{"compound": "NbVCu₂Ge₄", "space_group": "No. 99", "method": "r2SCAN", "EFG tensor eigenvalue Vzz for Nb [×10²¹ V/m²]": -2.25, "EFG asymmetry (Nb)": 0.00, "unsigned quadrupole coupling constant (QCC) of Nb [MHz]": 17.4, "highest ν_NQR(Nb) [MHz]": 2.91, "EFG tensor eigenvalue Vzz for V [×10²¹ V/m²]": -2.54, "EFG asymmetry (V)": 0.00}